We ran r2SCAN meta-GGA on zirconium monobromide (R-3m) and found that its average plasma frequency parallel to the layers calculated with r2SCAN is 0.65 eV.